Simulation summary

| crystal | symmetry | functional | result |
|---|---|---|---|
| La6CoIr2Pd | #146 | DFT (r2SCAN) | average Bader volume per La atom 28.3 Å³; average Bader volume per Co atom 25.8 Å³; average Bader volume per Ir atom 34.1 Å³; average Bader volume per Pd atom 31.9 Å³ |
| SrAtF | #129 | r²SCAN+rVV10 | average Bader volume per Sr atom 18.2 Å³; average Bader volume per At atom 51.8 Å³; average Bader volume per F atom 14.4 Å³ |
| Ca2Pd3Sn | #166 | DFT (r2SCAN) | average Bader volume per Ca atom 14.1 Å³; average Bader volume per Pd atom 23.4 Å³; average Bader volume per Sn atom 23.1 Å³ |
| ZnInGaSn | F-43m | DFT (r2SCAN) | average Bader volume per Zn atom 18.5 Å³; average Bader volume per In atom 23.1 Å³; average Bader volume per Ga atom 20.3 Å³; average Bader volume per Sn atom 25.8 Å³ |